Computed values

Task: estimate the r²SCAN result for T′-La<sub>2</sub>CuO<sub>4</sub>.
Answer: elastic constant C<sub>11</sub> 239 GPa, elastic constant C<sub>12</sub> 139 GPa, elastic constant C<sub>13</sub> 72.3 GPa, elastic constant C<sub>33</sub> 222 GPa, elastic constant C<sub>44</sub> 47.7 GPa and elastic constant C<sub>66</sub> 112 GPa

Q: What does r²SCAN give for intermetallic FeRh<sub>3</sub>Zn<sub>2</sub> (space group P4/mmm)?
A: The K<sub>0</sub> is 203 GPa.

Q: What does r²SCAN+U+rVV10 shifted to the HSE06 gap give for Rb<sub>2</sub>MnBr<sub>2</sub>Cl<sub>2</sub> (space group Immm)?
A: The threshold energy for direct absorption of 1 per micrometer is 5.10 eV, the calculated excess of the optical onset over the energy gap is 0.46 eV, the threshold energy for direct absorption of 10 per micrometer is 5.84 eV, the direct absorption coefficient at 589 nm is 0.00 per μm and the photovoltaic efficiency limit of a 0.5 μm film from direct optical transitions is 0.0 %.

Task: estimate the r²SCAN result for Li<sub>2</sub>TaNbIr<sub>2</sub>Al<sub>2</sub> (space group P-4m2).
Answer: calculated band-gap energy 0.39 eV

Task: estimate the r²SCAN result for intermetallic Sr<sub>2</sub>MgZn<sub>3</sub>Al<sub>4</sub> (space group P-4m2).
Answer: volume-normalised absorption cross-section of a small spherical particle in water over 400–700 nm 15 μm²/μm³ and volume-normalised absorption cross-section of a small spherical particle in water over 700–1350 nm 7.4 μm²/μm³

Task: estimate the r²SCAN result for Ba3(BO3)2 (space group R-3c).
Answer: CBM effective mass 0.51 m0

Task: estimate the r²SCAN result for hafnium tantalum boride (HfTa<sub>3</sub>B<sub>4</sub>) (space group Pmm2).
Answer: average Bader volume per Hf atom 12.2 Å³, average Bader volume per Ta atom 13.5 Å³ and average Bader volume per B atom 10.0 Å³

Task: estimate the r²SCAN result for intermetallic Ti<sub>2</sub>Pd<sub>9</sub>Zn (space group P4/mmm).
Answer: cell volume per atom 14.7 Å3/atom

Q: What does r²SCAN shifted to the HSE06 gap give for lanthanum palladium fluoride (LaPdF<sub>7</sub>) (space group P2<sub>1</sub>/c)?
A: The RI at 589 nm (along b) is 1.69, the index of refraction at 589 nm almost perpendicular to the ab-plane is 1.69 and the refractive index n at 10° from [100] (λ = 589 nm) is 1.71.

Q: What does r²SCAN give for Ta3V2Ge3 (space group P63/mcm)?
A: The cell volume per atom is 15.3 Å3/atom.

Q: What does r²SCAN give for Ta6NiRh5 (space group Immm)?
A: The volume-normalised absorption cross-section of a small spherical particle in water over 400–700 nm is 12 μm²/μm³ and the volume-normalised absorption cross-section of a small spherical particle in water over 700–1350 nm is 5.3 μm²/μm³.

Task: estimate the r²SCAN result for intermetallic Mg<sub>5</sub>Ag<sub>4</sub>Al<sub>4</sub> (space group I4/m).
Answer: ρ × λ (worst axis) 16.5 ×10⁻¹⁶ Ω m²

Task: estimate the r²SCAN shifted to the HSE06 gap result for Sc2O2Se (space group P-3m1).
Answer: n<sub>∞</sub> 2.51, optical permittivity ε<sub>opt</sub> 6.28, refractive index at 589 nm 2.67, static electronic birefringence 0.073, optical anisotropy Δn (589 nm) 0.061 and threshold energy for direct absorption of 1 per micrometer 3.00 eV

Task: estimate the r²SCAN result for Mg<sub>14</sub>SiSb (space group P-6m2).
Answer: d<sub>NN</sub>(Mg–Si) 3.06 angstrom, shortest Mg–Mg bond length 3.08 angstrom and d<sub>NN</sub>(Mg–Sb) 3.13 angstrom

Task: estimate the r²SCAN result for intermetallic HfPd<sub>2</sub>Au<sub>2</sub> (space group C2/m).
Answer: rigidity modulus 58.1 GPa, modulus of elasticity 157 GPa, Poisson ratio 0.35, ρ<sub>calc</sub> 15.6 g cm⁻³, bulk modulus (K) 175 GPa and universal anisotropy index A^U 0.75

Q: What does r²SCAN give for TiSb(PO<sub>4</sub>)<sub>3</sub> (space group R3c)?
A: The CBM effective mass is 2.90 m0.